ωB97X-D3(BJ) run on gaseous YEt2(NH2), name: amidodiethylyttrium finished: yttrium–carbon distance (centre to ligand) = 2.337 Å, r(Y-N) = 2.152 Å, carbon–yttrium–carbon angle = 122 degrees, C-Y-N bond angle = 118 degrees